With PET-OMat-S (machine-learned potential), we obtain for ZrTaCo3Ni (space group R3m) a Hill shear modulus of 88.10 GPa, a VRH-averaged elastic modulus E of 228.7 GPa, a highest phonon frequency at q = 0 for the cell used in the calculation of 342.8 cm^-1, an enthalpy of mixing ΔH_mix from the F-43m end members ZrTaCo4 and ZrTaNi4 of -2.578 meV atom⁻¹, a Poisson's ratio (Voigt–Reuss–Hill average) of 0.298 and a polycrystalline longitudinal sound velocity of 5.365 km/s.

With optB86b-vdW, we obtain for Co4SnSb12 (space group Im-3) an average DOS within approximately ±0.4 eV of the Fermi level of 0.364 states/eV per atom.

Calculations on the (001) face of Ti2Ge (space group I4/mmm) (slab thickness = 21.4 Å) with r2SCAN+SOC yield a calculated bandgap of 0.0 eV.

With mBEEF, we obtain for neutral V_Hf in Hf2NbC3 (space group I4/mmm) (30-atom simulation cell) an average DOS within approximately ±0.4 eV of the Fermi level of 0.224 states/eV per atom.

Calculations on Cu_Mg in Mg2LaZn3 (space group P6/mmm) (1 out of 12) with vdW-DF2 yield a substitutional energy of -0.1 eV.

With r2SCAN+SOC, we obtain for the (001) face of SrPt4Ga2 (space group P42/mnm) (slab thickness = 4.0 Å) (remark: doubtful: it includes the strain energy of another functional's geometry) a surface formation energy of 1.3 J m-2.

Calculations on cubic Laves phase ZrMo2 with DFT (r2SCAN) yield a cell parameter a of 7.600 Å. Measurements on ZrMo2 (Fd-3m) find a = 7.596 Å (C15).

Calculations on S_Cl in Cs2AgInCl6 (space group I4/mmm) (1 out of 18) with DFT (r2SCAN) yield a calculated largest gap near EF of 1.197 eV and a calculated gap between the highest occupied and lowest unoccupied levels of 0.000 eV.